MACE-MPA-0+D3(BJ) (machine-learned potential) run on SnHBr3 (space group P6_3, #173) finished: lowest zone-centre optic mode frequency (negative when imaginary) = 39.73 cm-1
SevenNet-0 (machine-learned potential) run on ordered YTa0.5Nb0.5O4 (space group P2, #3) finished: lowest zone-centre optic mode frequency (negative when imaginary) = 110.5 cm-1
MACE-MPA-0 (machine-learned potential) run on Mg6S3Se2Te (space group R3m) finished: lowest zone-centre optic mode frequency (negative when imaginary) = 28.30 cm-1
PBEsol run on PuRu (space group Pm-3m, #221), uniaxial strain ε = +1.6% along [110] (remark: doubtful) finished: lowest zone-centre optic mode frequency (negative when imaginary) = 118.2 cm-1
PET-OMat-S (machine-learned potential) run on W3Ni (space group Pm-3n) finished: lowest zone-centre optic mode frequency (negative when imaginary) = 81.84 cm-1
SevenNet-0 (machine-learned potential) run on ordered Hg0.75Zn0.25S0.5Te0.5 (space group P3m1, #156) finished: lowest zone-centre optic mode frequency (negative when imaginary) = 16.22 cm-1
PET-OMat-S+D3(BJ) (machine-learned potential) run on C6H14O5 (space group C2), at 3 GPa finished: lowest zone-centre optic mode frequency (negative when imaginary) = 111.1 cm-1
PBEsol run on ZrZnInAl (space group Pmmm, #47) finished: lowest zone-centre optic mode frequency (negative when imaginary) = 123.2 cm-1
PBEsol run on Tl2TeO4 (space group I4/mmm) finished: lowest zone-centre optic mode frequency (negative when imaginary) = 33.62 cm-1, average high-frequency dielectric constant = 6.425, directionally averaged long-wavelength refractive index = 2.535
PET-OMAD-S+D3(BJ) (machine-learned potential) run on C32H16O6 (space group P21/c), at 3 GPa finished: lowest zone-centre optic mode frequency (negative when imaginary) = 20.70 cm-1
HSE06+D3(BJ) run on C9H6FeO8 (space group P-1, #2), at p = 1.5 GPa finished: lowest zone-centre optic mode frequency (negative when imaginary) = 43.78 cm-1
PBEsol run on NiCo6Ag (space group P4/mmm, #123) finished: lowest zone-centre optic mode frequency (negative when imaginary) = 106.4 cm-1
vdW-DF2 run on L10 NiFe (space group P4/mmm) finished: lowest zone-centre optic mode frequency (negative when imaginary) = 166.0 cm-1
PBEsol run on wurtzite GeC (space group P6_3mc, #186), -1.5% isotropic strain within the (0001) plane finished: lowest zone-centre optic mode frequency (negative when imaginary) = 151.6 cm-1, average high-frequency dielectric constant = 7.822, directionally averaged long-wavelength refractive index = 2.797, refractive index difference n_e − n_o = 0.103
PBEsol run on LiMgPdPb (space group F-43m, #216) finished: lowest zone-centre optic mode frequency (negative when imaginary) = 109.6 cm-1
r2SCAN run on Pb3Sn2Se2Te3 (space group C2/m, #12) finished: lowest zone-centre optic mode frequency (negative when imaginary) = -30.08 cm-1